Calculated properties

Formula; Symmetry; System; Method; Remark; Result
tetragonal PrTh4N5; No. 87; -; DFT (r2SCAN); 4f moments left out; net spin moment 0.00 μ_B/atom
G-phase Ti6Ni16Ge7(111) surface; -; non-spin-polarized; DFT (LDA); -; surface energy σ 2.29 J m-2